First-principles data

octafluorocyclobutane adsorbed on hydroxylated bixbyite Y2O3(111), with 3.1 bridging OH per nm², coverage 0.52 per nm², intact by r²SCAN+rVV10 -> length of the shortest adsorbate-to-surface F-Y bond 2.84 Å, largest change in C-F bond length on adsorption 0.013 Å